DFT results

When a 2D sheet of InGeTe3 (P-31m) (layer count 2) is calculated with HSE06+D3(BJ), the computed smallest valence-to-conduction band gap at the same k-point is 1.395 eV. When Mo2S3Te (C2/m) is calculated with r2SCAN+D3(BJ)-ATM, the orientationally averaged effective hole mass (harmonic average) is 1.040 m₀. We ran r2SCAN+D4+SOC on a neutral Te vacancy defect (Vac_Te) (next to 2 Ca and 4 La) in CaLa3Te4 (Cmmm) (cell size N_atoms = 32) and found that its density of states within about 0.4 eV of the Fermi energy is 0.630 states/eV per atom. We ran HSE06 on the (110) surface of Hf5Ru4In (P4/mmm) (9.0 Å film) (remark: doubtful: it includes the strain energy of another functional's geometry) and found that its surface energy per unit area is 2.20 J/m2.